clean (100) surface of germanium with p(2×2) ordering of buckled dimers, surface Ge atom (bonded to 3 Ge, and to N of the adsorbate; 0.3 Å below the adsorbate-free surface's top heavy atom) beside the adsorbed product of the step SiH3(NiPr2) → SiH3* + NiPr2*, coverage 0.78 per nm²; r2SCAN ΔSCF on r2SCAN+rVV10 geometries (remark: its lab check passed, but had no case like this; a 3p hole stands in for the 3d one; the product may have lower forms); Ge 3d5/2 BE (vs. E_vac of the adsorbate-free surface, one-point calibration to experiment): 34.22 eV; XPS chemical shift of Ge 3d5/2 from the substrate component: 0.42 eV; Ge 3d5/2 XPS shift due to initial-state effects, measured from the substrate's own peak: 0.23 eV; final-state (screening) contribution to the Ge 3d5/2 binding energy shift from the substrate line: 0.19 eV
amorphous oxide with a metal composition of In:Ga:Zn = 2:1:2, In atom (bonded to 6 O; 3.04 Å from the defect) at interstitial H (charge -1; as a hydroxyl; nearest metals Zn at 2.4 Å, In at 2.5 Å, Zn at 2.7 Å, In at 2.9 Å and In at 3.0 Å); HSE06 on r2SCAN geometries (remark: such values missed their lab check, which had only other elements; a learned potential made the glass; it may ionize in a larger cell; metals trap two of the electrons, and in HSE06 such forms are almost never as stable as charge +1); ¹¹⁵In C_Q: -197 MHz
Mn_3 cluster on the clean wurtzite ZnO(101̄0) surface, lowest form found, unreacted with the surface; rev-vdW-DF2 (remark: the same calculation in r2SCAN+rVV10 missed its lab check; rests on an intact structure that is metastable against reacting with the surface); cohesive energy per atom of the adsorbed cluster, including its bonding to the surface, vs. free atoms (positive = bound): 2.40 eV
gas-phase dissociation Hf(NH2)3(NMe2)⁺ → Hf(NH2)3 + NMe2⁺ (rearranged); ωB97M-V//ωB97X-D3(BJ) (remark: not checked against measurements); E_diss at 0 K: 2.62 eV
gas-phase dissociative ionization e⁻ + YCp2H → YCpH + Cp⁺ + 2 e⁻; ωB97M-V//ωB97X-D3(BJ) (remark: not checked against measurements); 0 K thermochemical threshold energy: 13.02 eV
bixbyite In₂O₃ (Ia3̄, cubic), N-N pair (N_O–N_O), charge +2, spin 1, about C2 symmetry, nucleus: In with 5 O at 2.11 to 2.20 Å and 1 N at 2.47 Å, 2.47 Å from the atom with the most spin, mean of 2 alike; DD-PBE0 on HSE06 geometries; indium-115 quadrupole coupling constant eQV_zz/h: 244 MHz; spin density integrated over the atom's Voronoi cell: 0.028 electrons
a single Au adatom on monolayer MoSe2; transition-state theory on PBEsol with r2SCAN+rVV10's prefactor (remark: the same calculation in r2SCAN+rVV10 missed its lab check on barriers; the search for paths was incomplete); adatom hop rate per path along the easy diffusion direction at 25 °C: 5e+09 s⁻¹
reaction Rh(EtCp)(chd)* → Rh(chd)* + (EtCp)* on Rh(211) precovered with 7.9 NH per nm², 1.78 nm² cell, chd: 1,3-cyclohexadiene; r2SCAN+rVV10//rev-vdW-DF2 (remark: the same calculation in rev-vdW-DF2 missed its lab check on clean surfaces' barriers; only an estimate, as no saddle converged; the slab's lower magnetic state isn't used); energy barrier for the surface reaction from the adsorbed initial state: 1.40 eV; ETS relative to the gas-phase reactant: 0.02 eV
hydroxylated α-Al₂O₃(0001) (15.3 bridging OH/nm²), surface O atom (bonded to H and 2 Al, and to Al of the adsorbate; donating 2 H bonds to O; 0.1 Å above the adsorbate-free surface's top heavy atom) beside intact adsorbed Al(OMe)3, coverage 0.73 per nm²; r2SCAN on r2SCAN+rVV10 geometries; ground-state QTAIM charge of O: -1.55 e; Bader charge on core-ionised O, counting the hole's positive charge: -0.96 e
wurtzite AlN (P6₃mc, hexagonal), Be-H pair (Be_Al–Hᵢ), in its lowest form at each charge; DFT-HSE06 (remark: not checked against measurements); P_min (q = 0), lowest principal value of the elastic dipole tensor Pij (P > 0 for expansion): -3.5 eV; median of the three elastic dipole tensor eigenvalues for the defect with charge 0 (positive when the crystal tends to expand): -3.5 eV; largest eigenvalue of the defect force-dipole tensor at charge 0 (positive when the defect expands the lattice): 5.7 eV
amorphous ternary oxide containing gallium and zinc in a mole ratio of 1 to 2, O atom (bonded to 4 Zn; 3.49 Å from the defect) at interstitial H (charge +1; as a hydroxyl; nearest metals Ga at 2.2 Å, Ga at 2.4 Å, Zn at 2.5 Å, Zn at 2.7 Å and Zn at 2.9 Å); HSE06 on r2SCAN geometries (remark: such values missed their lab check; a learned potential made the glass; the sign means little, as η is near 1); oxygen-17 quadrupolar coupling C_Q: -1.33 MHz
H interstitial near the amorphous SiO₂/monolayer MoS₂ interface, 0.4 Å into the monolayer MoS2 from interface 2, bonded to 1 O at charge +1, bonded to 1 S at charge -1; TASK (remark: one site in one model; its depth differs with its charge; the same calculation in HSE06 missed its lab check); defect level (+1/0) above the valence band edge of monolayer MoS₂: 1.16 eV
CH₃OH on PF₃/Ru(0001) at a precoverage of 2.9 PF₃/nm², 1.02 nm² cell; rev-vdW-DF2; shortest O–Ru bond length between adsorbate and surface: 2.24 Å; d_C–H of the adsorbed species: 1.10 Å; d_C–O of the adsorbed species: 1.45 Å; d_O–H of the adsorbed species: 0.98 Å
Y at the Σ11 (332)[11̄0] symmetric tilt grain boundary in bcc Mo, one solute atom per 0.93 nm²; DFT-r2SCAN (remark: not checked against measurements); E(solute at its as-cleaved free-surface site) − E(solute on a substitutional site in bulk Mo): -2.59 eV
Si(100)-(2×1), with one NH2 and one H on each dimer, and every NH2 on the same side of the row, etch step (*Si)2(*SiH)Si(NH2) + HCl(g) → (*Si)2(*SiH)SiCl + NH3(g) (HCl replacing NH2), 1.18 nm² cell; RPBE//r2SCAN+rVV10 (remark: not checked against measurements); ΔE (separated reactants → separated products): -0.69 eV; reaction energy before product desorption (relative to isolated reactants): -0.41 eV; desorption energy E_des of the volatile product: -0.28 eV
HCl-induced cleavage of the Sn-O bond in the Sn(OH)₃-OZn(OH)(H₂O)₂ cluster model of an In, Ga, Zn or Sn oxide (e.g. IGZO or ITO), in aqueous solution, 3 further explicit waters, etchant at 1 mol/L, its parts already together, a path on which the metal first binds the new group; r2SCAN-D4/SMD//B3LYP-D4 (remark: this method missed its lab check; includes the metal's uptake of water; the metal may hold too few waters; forms with a further bridge, which can be much lower, were left out); activation free energy from the separated reactants to the first transition state (Sn–Cl bond formation) at 25 °C: -117.8 kJ mol⁻¹; ΔG of the product complex vs. separated reactants (25 °C): -130.6 kJ mol⁻¹